First-principles data

HSE06+SOC predicts that the Ge₀.₉₃₇₅Sn₀.₀₆₂₅–ZnSe heterointerface, coherently strained to (110)-oriented GaAs (remark: this method failed a lab check: barrier for electrons) has an electron barrier from the first layer into the second of 0.142 eV.